{"compound": "tetragonal CaF4Li2", "space_group": "I4/mmm", "method": "DFT-r2SCAN", "r2SCAN harmonic volumetric specific heat at 298 K [MJ/(m³·K)]": 3.28}
{"compound": "tetragonal Cu2NaO4Y", "space_group": "P4/mmm", "method": "DFT-r2SCAN", "r2SCAN harmonic volumetric specific heat at 298 K [MJ/(m³·K)]": 2.98}